{"compound": "Al2CuMo", "space_group": "P4/mmm, #123", "method": "DFT (r2SCAN)", "net magnetization [μB per atom]": 0.16}
{"compound": "1T-HfSe2", "system": "under 1 GPa", "method": "DFT-LDA", "average volume per atom [Å3/atom]": 22.6}
{"compound": "GaBi", "space_group": "P4/nmm", "system": "on the lattice of InBi", "method": "DFT (PBEsol)", "density of states N(E) averaged over approximately EF ± 0.4 eV [states/eV per atom]": 0.450}
{"compound": "Al3GaP3Sb", "space_group": "Pmm2, #25", "method": "PET-MAD-S 1.6 (machine-learned potential)", "E_f [eV/atom]": -0.51}
{"compound": "Sc3Ir3Rh3AlGa2", "space_group": "Imm2", "method": "DFT (r2SCAN)", "crystallographic density Dx [g/cc]": 11.03, "mean nearest-neighbour (NN) spacing [angstrom]": 2.673, "lattice parameter a [angstrom]": 4.384, "b-axis lattice constant [angstrom]": 13.15, "unit cell dimension c [angstrom]": 6.195, "average bond length from Ga to its 8 closest atoms [angstrom]": 2.692}
{"compound": "VNi2Al3", "space_group": "P4/mmm", "method": "DFT (PBEsol)", "average volume per atom [Å3/atom]": 12.5}
{"compound": "HfNa2BrI5", "space_group": "I4mm, #107", "method": "r2SCAN+SOC", "E_f [eV/atom]": -1.38}
{"compound": "PrNaSe2", "space_group": "R-3m, #166", "method": "DFT (r2SCAN)", "net magnetization [μB per atom]": 0.50}
{"compound": "Al2InLi3Te6", "space_group": "I-4, #82", "method": "MVS", "directionally averaged hole effective mass (harmonic mean) [m_e]": 0.555}
{"compound": "Ag2CuSn", "space_group": "Imm2", "method": "DFT (PBEsol)", "average volume per atom [Å3/atom]": 16.8}
{"compound": "Sn2ZrS4Se2", "space_group": "Cm, #8", "method": "DFT-LDA", "average volume per atom [Å3/atom]": 22.8}
{"compound": "ScIn2AlN4", "space_group": "Cmmm", "system": "at 1.5 GPa", "method": "DFT (PBEsol)", "calculated lowest direct bandgap [eV]": 1.109}